Simulation summary

When a boron atom occupying a silicon lattice site (B$_\text{Si}$) (site 2 of 5) in trigonal CSi$_5$ (space group P3m1, No. 156) (1-in-20 replacement) is calculated with DFT (PBE), the substitutional energy is -0.57 eV.

When a titanium atom occupying a hafnium lattice site (Ti$_\text{Hf}$) (site 1 of 2) in trigonal Hf$_2$MoSiC$_4$ (space group P3m1, No. 156) (1-in-8 replacement) is calculated with DFT (LDA) (remark: doubtful: it includes the strain energy of another functional's geometry), the substitutional energy is -0.14 eV.

When a selenium atom occupying a carbon lattice site (Se$_\text{C}$) in trigonal TaNbCN (space group P3m1, No. 156) (1-in-9 replacement) is calculated with SCAN (remark: doubtful: it includes the strain energy of another functional's geometry), the substitutional energy is 4.16 eV.

When Ga substituting for Ge (site 2 of 2) in a sheet of GeAsSe (1 in 8) is calculated with DFT (LDA) (remark: doubtful: it includes the strain energy of another functional's geometry), the substitutional energy is 0.35 eV.

We ran rVV10 on an indium atom occupying a germanium lattice site (In$_\text{Ge}$) (site 1 of 2) in trigonal ScGe$_2$SbTe$_5$ (space group P3m1, No. 156) (1-in-8 replacement) and found that its substitutional energy is -0.14 eV.

When a gold atom occupying a zinc lattice site (Au$_\text{Zn}$) in cubic ZnN$_2$O$_6$ (space group Pa-3, No. 205) (1-in-4 replacement) is calculated with DFT (PBEsol), the substitutional energy is 4.00 eV.

When an indium atom occupying a germanium lattice site (In$_\text{Ge}$) in rhombohedral GST-124 (space group R3m, No. 160) (1-in-4 replacement) is calculated with SCAN (remark: doubtful: it includes the strain energy of another functional's geometry), the substitutional energy is -0.49 eV.

When a tantalum atom occupying a titanium lattice site (Ta$_\text{Ti}$) (3-fold site) in trigonal Ti$_3$W$_3$Al$_2$C$_4$ (space group P-3m1, No. 164) (1-in-12 replacement) is calculated with DFT (PBE), the substitutional energy is 0.93 eV.

When Se substituting for Br in Au2BrI (space group Amm2) (1 in 8) is calculated with vdW-DF-C09 (remark: doubtful: it includes the strain energy of another functional's geometry), the substitutional energy is 1.23 eV.

We ran PET-OMat-S (machine-learned potential) on an antimony atom occupying a tantalum lattice site (Sb$_\text{Ta}$) in trigonal ZrTaNb$_2$N$_4$ (space group P3m1, No. 156) (1-in-4 replacement) and found that its substitutional energy is 5.71 eV.

When Ge substituting for C in Hf4CN3 (space group Pm-3m) (1 in 4) is calculated with PET-MAD-S 1.6 (machine-learned potential), the substitutional energy is 4.03 eV.

We ran revPBE on a chlorine atom occupying a tellurium lattice site (Cl$_\text{Te}$) in trigonal Cd$_3$ZnSe$_3$Te (space group P3m1, No. 156) (1-in-4 replacement) (remark: doubtful: it includes the strain energy of another functional's geometry) and found that its substitutional energy is 0.35 eV.

When an oxygen atom occupying a nitrogen lattice site (O$_\text{N}$) (site 2 of 2) in tetragonal Nb$_4$CN$_2$ (space group I-4m2, No. 119) (1-in-10 replacement) is calculated with MACE-MPA-0 (machine-learned potential), the substitutional energy is -0.75 eV.

We ran r²SCAN+rVV10 on a zinc atom occupying an aluminum lattice site (Zn$_\text{Al}$) in cubic ThAl$_2$ (space group Fd-3m, No. 227) (1-in-16 replacement) and found that its substitutional energy is 0.30 eV.

When an arsenic atom occupying a sulfur lattice site (As$_\text{S}$) in a sheet of TaSSe (1-in-12 replacement) is calculated with r²SCAN+rVV10+SOC (remark: doubtful: it includes the strain energy of another functional's geometry), the substitutional energy is 1.73 eV.

When an antimony atom occupying a germanium lattice site (Sb$_\text{Ge}$) in orthorhombic SiGeO$_4$ (space group Cmmm, No. 65) (1-in-4 replacement) is calculated with DFT (PBE) (remark: doubtful), the substitutional energy is 3.22 eV.